Computed values

hybrid DFT (HSE06) gives orthorhombic CsPbIBr2 in Cmc21 a computed VBM–CBM gap of 3.57 eV. TM predicts that C40 TiSi2 in P6222 has a density of states within about 0.2 eV of the Fermi energy of 0.407 states/eV per atom. DFT (r2SCAN) predicts that nitrogen on the oxygen site (site 4 of 4) in orthorhombic magnesium zinc oxide (Mg3Zn4O7) in Imm2 (1-in-14 replacement) has a total spin moment per cell of 1 μ_B and a max. atomic spin moment ms of 0.645 μ_B. DFT (r2SCAN) gives a (101)-oriented surface of tetragonal intermetallic Pt3Ga in I4/mcm (film thickness 9.0 Å) a work function φ of 5.17 eV. PET-OMAD-S (machine-learned potential) predicts that zinc on the aluminum site (next to 8 Al and 4 Mg) in orthorhombic intermetallic MgAl2 in Fddd (1-in-16 replacement) has a substitution energy E_sub of -0.02 eV. hybrid DFT (HSE06) gives a 2D sheet of monoclinic Sn4PtS3Se7 in Cm (2 monolayers) a computed VBM–CBM gap of 1.48 eV. DFT (r2SCAN) predicts that a (100)-oriented surface of tetragonal barium zinc bismuth antimonide (BaZnBiSb) in I4/mmm (film thickness 11.3 Å) has a computed VBM–CBM gap of 0.00 eV. DFT (LDA) predicts that tetragonal calcium cobalt manganese germanide (CaCoMnGe2) in I-4m2 has a density of states within about 0.2 eV of the Fermi energy of 0.689 states/eV per atom, a spin polarization near the Fermi level of -40.74 % and a max. atomic spin moment ms of 2.134 μ_B. DFT (PBEsol) gives monoclinic calcium lanthanum copper telluride (CaLaCuTe3) in P21/m a volume of 30.3 Å³/atom. hybrid DFT (HSE06) predicts that a (11-20)-oriented surface of trigonal In2Ga2N3As in P3m1 (film thickness 5.3 Å) has a valence band maximum below the vacuum level of 5.49 eV. DFT (LDA) predicts that a 2D sheet of trigonal PtSSe in P-3m1 (1 ML) (remark: doubtful) has a conduction band minimum below the vacuum level of 4.39 eV. DFT (PBEsol) gives FeAl in Imma a net magnetic moment μ of 0.82 μ_B/atom. WC gives a neutral H interstitial in LiCa4B3N6 in Im-3m (28-atom cell) a total spin moment per cell of 0.985 μ_B and a max. atomic spin moment ms of 0.268 μ_B. MS0 predicts that a neutral missing zirconium atom (site 2 of 4) in trigonal hafnium zirconium titanium nitride (HfZr4TiN6) in P3m1 (36-atom supercell) has a density of states within about 0.4 eV of the Fermi energy of 0.306 states/eV per atom. r²SCAN+SOC gives Rh substituting for Ir (13-fold site) in Ir3Si in I4/mcm (1 in 24) (remark: doubtful: it includes the strain energy of another functional's geometry) a substitution energy E_sub of -0.19 eV. SevenNet-0 (machine-learned potential) predicts that a neutral missing palladium atom in hexagonal intermetallic Sc3RhPd2Ga3 in P-62m (supercell size: 27 atoms, reference: pure elements) has a formation energy E_f of 1.99 eV.